Computed values

When hexagonal TiMoC₂ [P6₃/mmc] is calculated with r2SCAN, the shear modulus G is 219.6 GPa and the Young's modulus is 535 GPa.

We ran r2SCAN on the (2 1 0) facet of cubic Co₂HfGe [Fm3̄m] and found that its γ_surf is 2.32 J/m2.

When monoclinic AgPdNbO₄ [P2₁/m] is calculated with r2SCAN, the calculated smallest direct band-gap energy Eg,dir is 0.79 eV.

We ran r2SCAN on tetragonal W₉Si [P4/nmm] and found that its D_calc is 17.99 g/cc, its decomposition energy ΔEd (compound minus competing phases) is 2 meV atom⁻¹, its crystal binding energy relative to isolated atoms is 7.68 eV/atom and its density of states at the Fermi energy is 0.35 per eV per atom.

We ran r2SCAN on the (1 0 1) facet of orthorhombic Rb₃AuO [Pnma] and found that its ionization potential is 2.10 eV.

We ran r2SCAN on tetragonal Ba₂(AsO₄)F [P4/nmm] and found that its mean atomic volume is 21.0 Å^3/atom.

We ran r2SCAN on orthorhombic Ni₂Pd₃Au [Pmma] (remark: the magnetic order is undecided) and found that its maximum local magnetic moment is 0.93 μB, its magnetic polarization J is 0.00 T, its magnitude of the spin polarization at the Fermi level is 0.00 % and its lowest energy among non-FM spin configurations, referenced to FM is -1 meV per magnetic atom.

When tetragonal CrTeBr [I4₁md] is calculated with HSE06, the calculated smallest direct band-gap energy Eg,dir is 1.77 eV.

We ran rev-vdW-DF2 on monoclinic Si₂Te₃ [C2/c] and found that its magnetic moment per atom is 0.00 μB per atom.

When monoclinic CrNiSi₂ [P2₁] is calculated with r2SCAN, the D_calc is 5.91 g/cc, the decomposition energy ΔEd (compound minus competing phases) is 127 meV atom⁻¹, the crystal binding energy relative to isolated atoms is 4.62 eV/atom and the density of states at the Fermi energy is 0.48 per eV per atom.

We ran PBEsol on the (01-12) surface of La2Ru3Ge [R-3m] and found that its work function φ is 3.49 eV.

We ran r2SCAN on Co3Se4 [P21/m] and found that its magnetic moment per atom is 0.00 μB per atom.

When monoclinic In₇Si₂ [P2₁/m] is calculated with PET-MAD, harmonic, on a structure that the potential relaxed and DFT didn't, the lowest Γ-point optical phonon frequency from a machine-learned potential (negative if imaginary) is 6 1/cm, the highest Γ-point phonon frequency without LO-TO splitting (machine-learning potential) is 515 1/cm, the lowest phonon frequency at cell-doubling wavevectors from a machine-learning potential (negative if imaginary) is -19 1/cm, the largest imaginary phonon frequency from a machine-learning potential (given as negative, 0 if none) is -19 1/cm and the maximum phonon frequency (machine-learning potential) is 515 1/cm.

We ran HSE06 on Cs2Hg2TeS2 [Amm2] and found that its calculated smallest direct band-gap energy Eg,dir is 2.97 eV and its calculated Eg (with SOC) is 2.77 eV.

We ran r2SCAN+U on Cu4FeGa3Rh2O11 [P3m1] and found that its D_calc is 6.32 g/cc and its decomposition energy ΔEd (compound minus competing phases) is 48 meV atom⁻¹.

When FeB-type YPt is calculated with r2SCAN, the shear modulus G is 35 GPa and the Young's modulus is 96 GPa.

We ran r2SCAN+U on monoclinic CoGaNbO₆ [C2] (remark: the magnetic order is undecided) and found that its maximum local magnetic moment is 0.88 μB, its magnetic polarization J is 0.11 T and its lowest energy among non-FM spin configurations, referenced to FM is 0.0 meV per magnetic atom.

When orthorhombic Sc₂Ga₃N₅ [Pmn2₁] is calculated with r2SCAN, the D_calc is 5.28 g/cc, the decomposition energy ΔEd (compound minus competing phases) is 113 meV atom⁻¹ and the crystal binding energy relative to isolated atoms is 5.20 eV/atom.

When the (1 0 2) facet of tetragonal MnFeAl [I4mm] is calculated with r2SCAN, the γ_surf is 1.90 J/m2.

We ran r2SCAN+U on tetragonal Ca₂Cu₅CoO₈ [P4̄m2] and found that its magnetic moment per atom is 0.00 μB per atom.

We ran r2SCAN on orthorhombic BaFe₂N₂ [Ibam] and found that its magnetic moment per atom is 0.00 μB per atom.

We ran r2SCAN on SrRh2Ge4 [P63/mmc] and found that its magnetic moment per atom is 0.00 μB per atom.

We ran r2SCAN+DMFT at 600 K on cubic BaTcO₃ [Pm3̄m] (double counting: following, bands: r2scan, kelvin: 600) and found that its share of the density of states projected onto magnetic ions at the poorer gap edge in dynamical mean-field theory (0 if there is no gap or a wide band sets it) is 73 %.

When orthorhombic AuTaO₄ [I2₁2₁2₁] is calculated with r2SCAN, the D_calc is 9.18 g/cc, the decomposition energy ΔEd (compound minus competing phases) is 147 meV atom⁻¹ and the crystal binding energy relative to isolated atoms is 5.51 eV/atom.